Relaxed structures from a DFT study of Li on Ga's site next to interstitial F in GaN (P63mc)

They can include metastable forms, forms that only their symmetry keeps from distorting, and reference structures, such as a clean host or a free molecule. Many lattices were held, and may come from another functional. Learned potentials proposed many of the starting structures, and made any amorphous part.

A supercell with the defect (1 F, 77 Ga, 1 Li and 78 N atoms, charge -1), relaxed in r2SCAN:
157
Lattice="11.1438 -2.7574 5.1846 -1.592 -8.2721 10.3692 6.3679 -5.5148 -10.3692" pbc="T T T"
N 7.967 -6.432 -8.425
Ga 6.37 -7.344 -7.793
N 6.371 -7.33 -5.855
N 9.55 -7.356 -5.823
N 12.739 -7.346 -5.826
N 4.773 -4.596 -5.807
Ga 6.402 -9.172 -5.203
Ga 4.776 -6.445 -5.179
Ga 7.957 -6.439 -5.17
Ga 11.141 -6.438 -5.182
N 15.924 -9.182 -3.254
N 6.482 -9.135 -3.316
N 9.581 -9.198 -3.228
N 12.741 -9.185 -3.245
N 4.776 -6.441 -3.228
N 7.965 -6.413 -3.223
N 11.142 -6.433 -3.229
N 3.192 -3.682 -3.219
N 6.366 -3.676 -3.223
Ga 7.933 -10.093 -2.618
Ga 11.156 -10.107 -2.588
Ga 14.333 -10.098 -2.616
Ga 6.366 -7.399 -2.618
Ga 9.542 -7.36 -2.599
Ga 12.732 -7.354 -2.593
Ga 15.905 -7.362 -2.568
Ga 4.779 -4.614 -2.592
Ga 7.96 -4.592 -2.587
F 4.406 -9.91 -1.607
N 14.331 -10.079 -0.684
N 6.369 -12.87 -0.641
N 7.969 -10.11 -0.64
N 11.158 -10.113 -0.634
N 3.183 -7.369 -0.636
N 6.366 -7.361 -0.64
N 9.55 -7.353 -0.639
N 12.733 -7.35 -0.639
N 4.779 -4.608 -0.636
N 7.958 -4.594 -0.635
N 11.141 -4.591 -0.637
N 3.193 -1.843 -0.639
N 4.782 -10.115 -0.181
Ga 14.288 -11.927 -0.055
Ga 11.149 -11.956 0.007
Ga 7.956 -11.947 -0.002
Ga 9.568 -9.194 -0.004
Ga 12.749 -9.191 0.012
Ga 4.772 -6.447 0
Ga 7.957 -6.429 -0.007
Ga 11.141 -6.431 -0.001
Ga 14.324 -6.441 0.018
Ga 3.191 -3.68 -0.007
Ga 6.366 -3.678 0.002
Ga 1.604 -0.925 -0.011
Ga 4.778 -12.053 0.068
Ga 6.46 -9.148 0.069
N 14.181 -11.865 1.804
Li 15.941 -12.876 1.881
N 1.593 -6.432 1.937
N 3.185 -3.675 1.943
N 9.548 -14.709 1.955
N 4.773 -11.964 2.008
N 11.116 -11.955 1.958
N 7.947 -11.948 1.957
N 6.379 -9.188 2.009
N 9.551 -9.191 1.952
N 12.731 -9.163 1.961
N 4.771 -6.438 1.959
N 7.952 -6.439 1.95
N 11.139 -6.424 1.952
N 6.361 -3.675 1.954
N 9.533 -3.687 1.957
N 3.15 -9.174 2.06
Ga 6.375 -12.877 2.615
Ga 9.545 -12.869 2.588
Ga 12.776 -12.842 2.562
Ga 14.327 -10.161 2.564
Ga 4.769 -10.109 2.623
Ga 7.976 -10.118 2.611
Ga 11.155 -10.114 2.578
Ga 3.174 -7.325 2.632
Ga 6.367 -7.34 2.613
Ga 9.553 -7.349 2.584
Ga 12.732 -7.343 2.592
Ga 1.592 -4.594 2.575
Ga 4.771 -4.592 2.589
Ga 7.955 -4.596 2.585
Ga 11.141 -4.58 2.583
Ga 3.184 -1.841 2.593
Ga 6.377 -1.829 2.586
N 14.329 -15.618 4.538
N 9.547 -12.873 4.544
N 12.748 -12.859 4.548
N 11.145 -10.112 4.54
N 9.553 -7.352 4.538
N 12.736 -7.346 4.545
N 1.611 -4.605 4.512
N 4.779 -4.593 4.539
N 7.956 -4.597 4.54
N 11.146 -4.592 4.541
N 6.373 -12.869 4.56
N 1.586 -10.118 4.575
N 4.776 -10.112 4.566
N 7.967 -10.113 4.557
N 3.185 -7.344 4.571
N 6.368 -7.347 4.559
Ga 12.74 -14.698 5.182
Ga 4.777 -11.955 5.196
Ga 7.963 -11.953 5.193
Ga 11.138 -11.956 5.173
Ga 3.181 -9.187 5.196
Ga 6.371 -9.191 5.184
Ga 9.558 -9.188 5.186
Ga 12.736 -9.185 5.169
Ga 1.581 -6.428 5.191
Ga 4.775 -6.425 5.195
Ga 7.965 -6.432 5.186
Ga 11.143 -6.43 5.179
Ga 3.182 -3.683 5.191
Ga 6.366 -3.672 5.176
Ga 9.548 -3.676 5.166
Ga 14.224 -11.89 5.324
N 12.736 -14.703 7.142
N 11.138 -11.955 7.129
N 7.96 -11.945 7.138
N 3.19 -9.187 7.146
N 6.366 -9.196 7.125
N 9.555 -9.187 7.133
N 1.594 -6.435 7.141
N 4.775 -6.428 7.138
N 7.962 -6.432 7.133
N 11.142 -6.429 7.128
Ga 9.544 -12.866 7.779
Ga 12.705 -12.877 7.818
Ga 1.601 -10.113 7.777
Ga 4.776 -10.11 7.781
Ga 7.957 -10.107 7.765
Ga 11.149 -10.114 7.762
Ga 6.36 -7.358 7.757
Ga -0.031 -7.331 7.753
Ga 3.178 -7.343 7.779
Ga 9.554 -7.35 7.787
N 4.773 -10.114 9.733
N 7.943 -10.118 9.7
N 11.165 -10.125 9.698
N 3.179 -7.351 9.734
N 6.342 -7.369 9.686
N 9.556 -7.353 9.732
Ga 9.555 -9.23 10.349
Ga 7.956 -11.94 10.376
Ga 11.14 -11.944 10.39
Ga 3.186 -9.189 10.372
Ga 6.371 -9.187 10.367
N 9.559 -9.315 12.235
N 11.162 -11.966 12.335
N 6.366 -9.188 12.32
Ga 7.995 -10.08 12.931
